Computed values

mercury tin lead sulfide Hg2SnPbS2 (No. 6)
functional: rVV10
remark: doubtful: it includes the strain energy of another functional's geometry
enthalpy of mixing ΔH_mix from the P3m1 end members HgSnS and HgPbS: -10.00 meV per atom